DFT results

| crystal | case | method | remark | result |
|---|---|---|---|---|
| amorphous Al$_{2}$O$_{3}$ with 7.2 OH per 100 Å² of surface | reaction MoO2Br2 → MoO2Br* + Br* at a full inhibitor layer of acetylacetone (enol) (bound by Hacac + OH* → C5H7O2* + H2O; 3.6 per nm²), less one molecule per cell,, 1.11 nm² cell | HSE06-D3(BJ)//r2SCAN+rVV10 | not checked against measurements; from a constrained structure, not a true saddle; one patch of a glass that a learned potential made; the slab has a lower form | apparent barrier (transition state vs. separated reactants) -0.09 eV; surface reaction barrier starting from the adsorbed state 1.16 eV; transition-state destabilization by the inhibitor (positive if raised), inhibited minus uninhibited surface at their respective best sites 0.52 eV |
| α-cristobalite SiO$_{2}$(101) slab with single (Q3) silanols at a coverage of 4.9 nm⁻² | N atom (in C4H12NSi; bonded to H, C and Si; accepting an H bond from O, donating an H bond to O) of the adsorbed product of the step O-H* + SiH2(NHtBu)2 → O-SiH2(NHtBu)* + tBuNH2, coverage 0.61 per nm² | PBEsol ΔSCF on r2SCAN+rVV10 geometries | its lab check passed, but had no case like this; the product may have lower forms | nitrogen 1s ionisation energy referred to the adsorbate-free surface's vacuum level after calibration against a single measured line 404.14 eV |
| gas-phase dissociative ionization e⁻ + SiMe3(NMe2) → SiMe3 + NMe2⁺ + 2 e⁻ | - | B2GP-PLYP-D3(BJ)//ωB97X-D3(BJ) | not checked against measurements; a ground state's spin is unsure; the ion is taken intact, though it has a lower isomer | thermodynamic threshold energy at 0 K 12.85 eV |
| SiHF$_{2}$* → SiF$_{2}$* + H* on Mo(111) | - | harmonic transition-state theory on rev-vdW-DF2 | this method missed its lab check on barriers | log10 of the rate constant of the forward reaction in s⁻¹ at 200 °C 10.6; log10 of the rate constant of the forward reaction in s⁻¹ at 300 °C 11.1; log10 of the rate constant of the forward reaction in s⁻¹ at 400 °C 11.4; log10 k$_{b}$ (s⁻¹ per site, unit coverages) at 300 °C 9.3 |